Computed values

| compound | system | functional | remark | core-level Hf 4f7/2 binding-energy shift (relative to Hf bonded to 4 N in gaseous Hf(NEtMe)4) [eV] | initial-state part of the Hf 4f7/2 shift (relative to Hf bonded to 4 N in gaseous Hf(NEtMe)4) [eV] | final-state (screening) part of the Hf 4f7/2 shift (relative to Hf bonded to 4 N in gaseous Hf(NEtMe)4) [eV] |
|---|---|---|---|---|---|---|
| fluorinated m-HfO2(-111) at a coverage of 18.3 F atoms nm⁻² | Hf atom (bonded to 4 N, and to F of the surface) of intact adsorbed Hf(NEtMe)4, 0.76 nm⁻² coverage | r2SCAN ΔSCF on r2SCAN+rVV10 geometries | not checked against measurements; the surface is metastable, as it has a lower form; a bond of the surface opens; less sure for a transition metal in a compound | 1.47 | 2.23 | -0.76 |